Simulation summary

crystal, symmetry, functional, remark, excess enthalpy over a mechanical mixture of P4/mmm Sc3Ir2Sn and P4/mmm Sc3Co2Sn [meV per atom], Poisson's ratio from the Hill-averaged bulk and shear moduli, aggregate compressional wave velocity V_P [km s⁻¹], polycrystalline transverse sound velocity [km s⁻¹], elastic-constant Debye temperature T_D [K]
tetragonal Sc6Co3IrSn2, "I4mm, No. 107", r²SCAN, doubtful: it relaxed to a cell whose proportions differ from the given one's by over 8%, -5.837, 0.277, 5.033, 2.796, 352.6